1. ordered PbS0.2Te0.8 in I4/mmm, No. 139, +2% biaxial strain in the (001) plane, other dimensions held: DFT (PBEsol) energy relative to the unstrained cell 9.571 meV/atom, mean in-plane stress, positive in tension 2.288 GPa
2. FeNiS4 in P2/m, No. 10, -0.5% uniaxial strain along [100]: MACE-MPA-0 (machine-learned potential) energy relative to the unstrained cell 0.184 meV/atom, uniaxial stress, positive in tension -0.832 GPa
3. ordered Hg0.5Zn0.5Se in P3m1, No. 156, +1% biaxial strain in the (0001) plane: Stillinger-Weber (force field) energy relative to the unstrained cell 1.780 meV/atom, mean in-plane stress, positive in tension 1.114 GPa
4. ZnSiO3 in Ibam, No. 72, -1.5% biaxial strain in the (001) plane: DFT (PBEsol) energy relative to the unstrained cell -0.271 meV/atom, mean in-plane stress, positive in tension 0.004 GPa